First-principles data

Crystal  Space group  Case  Functional  Remark  Result  lab value
AuLi$_{3}$O$_{2}$  No. 72  -  HSE06+D3  -  calculated least direct gap 2.11 eV; density 6.98 g/cm³; energy above competing phases 147 meV/atom  -
Ca3Ni4Si11  Amm2  -  DFT (r2SCAN)  -  volume 15.8 Å³/atom  -
LiBaLaWO6  I-4  -  hybrid DFT (HSE06)  -  calculated band gap 4.69 eV  -
PdBr2  R-3  no spin  r2SCAN+rVV10  -  formation energy -0.40 eV/atom  PdBr2 (P21/c): formation enthalpy -0.35992 eV/atom (298 K)
Cs$_{2}$NiP$_{2}$  No. 63  -  DFT-PBE  -  volume 31.0 Å³/atom  -
AlCrO$_{7}$V  No. 4  -  DFT (r2SCAN)  -  density 2.80 g/cm³; energy above competing phases 25 meV/atom; cohesive energy 5.52 eV/atom  -
Mn$_{2}$NiPtSb$_{2}$  No. 122  -  DFT (r2SCAN)  -  largest atomic moment 3.99 μB; magnetisation 0.86 T; size of the spin polarisation at Fermi level 49 %; lead of parallel spins over the best other order 137 meV per magnetic atom  -
TlScSe2  P63/mmc  -  r2SCAN+rVV10  -  formation energy -1.46 eV/atom  -
Bi2O3  Iba2  -  r2SCAN+rVV10  -  density 9.11 g/cm³; cohesive energy 4.05 eV/atom  Bi2O3 (P21/c): cohesive energy 1735.6 kJ/mol (298.15 K, enthalpy of atomisation at 298 K); Bi2O3 (bismite, P21/c): density 9.37 g/cm³
Cl$_{6}$Cs$_{2}$TiV  No. 164  -  r2SCAN+U+rVV10  -  density 3.48 g/cm³; energy above competing phases 13 meV/atom  -
F$_{5}$MnNa$_{2}$  No. 2  -  r2SCAN+U+rVV10  the magnetic order is undecided  largest atomic moment 3.26 μB; magnetisation 0.46 T; lead of parallel spins over the best other order 0.0 meV per magnetic atom  -
Co$_{2}$MnSe$_{4}$  No. 227  -  DFT (r2SCAN)  -  largest atomic moment 4.03 μB; magnetisation 0.00 T; lead of parallel spins over the best other order -54.9 meV per magnetic atom  -